Calculated properties

DFT-PBEsol gives Hf2TaWC4 in Pmmn a volume of 11.3 Å³/atom.
DFT (r2SCAN) gives Sc4TaC4 in C2/m a volume of 13.7 Å³/atom.